Simulation summary

Crystal  Space group  System  experimental value  Functional  Remark  Result
Co-Pt-Al compound CoPtAl2  Pmc21, orthorhombic  (010)-oriented surface, 5.2 Å film  -  DFT (LDA)  -  work function 4.43 eV
tetragonal tungsten disilicide  -  (001)-oriented surface, 7.8 Å film  WSi2 (I4/mmm): work function 4.7 eV (approximate mid-value of reported values)  revPBE  -  work function 4.37 eV
Mo2SBr2  Cmcm  neutral Br-on-S antisite (6-fold site), 30-atom cell, from the pure elements  -  PET-OMat-S (machine-learned potential)  doubtful: it includes the strain energy of another functional's geometry  formation energy 2.17 eV
strontium disilicide  P-3m1, trigonal  (11-20)-oriented surface, 4.0 Å film  -  vdW-DF-cx  doubtful: it includes the strain energy of another functional's geometry  surface energy 0.95 J/m²
TlAlPAs  P3m1, trigonal  (11-20)-oriented surface, 6.2 Å film  -  PET-OMAD-S (machine-learned potential)  -  surface energy 0.51 J/m²
1T'-tantalum ditelluride  -  -  -  r2SCAN+D3(BJ)  -  mean spacing of the layers 6.743 Å
Si5Ge3  P-43m, cubic  -  -  DFT (PBE)  -  density 3.452 g/cm³; mean distance to the nearest neighbour 2.396 Å; lattice constant a 5.565 Å; mean distance from Ge to its 4 nearest neighbours 2.419 Å; mean distance from Si to its 4 nearest neighbours 2.404 Å
tin copper oxide SnCuO2  P4mm, tetragonal  Mg_{Cu}, 1 in 8  -  DFT (LDA)  doubtful  density of states within about 0.4 eV of the Fermi level 0.379 states/eV per atom
fluorite cadmium(II) fluoride  Fm-3m, cubic  (111)-oriented surface, 9.3 Å film  -  DFT (PBEsol)  -  surface energy 0.39 J/m²
CrTaO4  I41md  (110) surface, 4.6 Å film  -  DFT (PBEsol)  -  magnetic moment 0.50 μB per atom
MoSeTe  Pnma, orthorhombic  -  -  r2SCAN+D3(BJ)  -  hole mass (harmonic mean over directions) 1.207 m_e
NaScSTe  R3m, rhombohedral  -  -  DFT (LDA)  -  elastic constant C13 26.18 GPa; elastic constant C33 69.70 GPa; elastic constant C44 27.14 GPa; Poisson's ratio (Hill average) 0.236; longitudinal speed of sound in a polycrystal 4.618 km/s; transverse speed of sound in a polycrystal 2.715 km/s
wurtzite MgTe  P63mc  (10-10) surface, 15.8 Å film  -  DFT (LDA)  -  ionization energy 6.01 eV
nickel hydride  -  (001)-oriented film, about 11 Å thick, with Co for the outermost Ni  -  DFT (PBEsol)  -  density of states within about 0.2 eV of the Fermi level 0.727 states/eV per atom; spin polarisation near the Fermi level -55.19 %; largest spin moment on one atom 1.347 μB
CuAl4  I4/m  -  -  DFT (PBEsol)  -  lattice constant a 6.194 Å; lattice constant c 3.943 Å; density 3.765 g/cm³; mean distance to the nearest neighbour 2.732 Å; shortest distance between two atoms 2.728 Å
indium gallium sulfide InGaS2  P-3m1, trigonal  2D slab, 3 layers  -  PBE+D3(BJ)  doubtful  electron affinity 4.77 eV